Computed values

compound  space group  method  heat of formation [eV/atom]
cubic PtPdSi  #216  PET-OMat-S (machine-learned potential)  -0.69